formula & symmetry & theory & remark & energy of mixing from Cu2GaBSe4 and Cu2GaBTe4 in the I-4 structure [meV/atom] \\
\hline
B1 Cu2 Ga1 Se1 Te3 & P1, no. 1 & r2SCANh & doubtful: it includes the strain energy of another functional's geometry & 14.76 \\